Task: estimate the r²SCAN result for FeNi2Ge2As in Pnma.
Answer: enthalpy of formation -0.18 eV/atom

Task: estimate the vdW-DF3-opt2 result for AgCuSb2Te2S2 in Pmn21.
Answer: enthalpy of formation -0.14 eV/atom

Q: What does r²SCAN give for chalcopyrite BeSiN2?
A: The enthalpy of formation is -1.40 eV/atom.

Q: What does r²SCAN give for ZrNbWN5 in Cmc21?
A: The enthalpy of formation is -1.06 eV/atom.

Task: estimate the r²SCAN result for Nb5Co4Ge in P1.
Answer: enthalpy of formation -0.13 eV/atom

Task: estimate the r²SCAN result for NbN2 in I4/mmm.
Answer: enthalpy of formation -0.76 eV/atom

Q: What does r²SCAN give for YFeOs in P4122?
A: The enthalpy of formation is -0.24 eV/atom.

Task: estimate the r2SCAN+rVV10 result for AgRuS3 in P21 (non-spin-polarized).
Answer: enthalpy of formation -0.42 eV/atom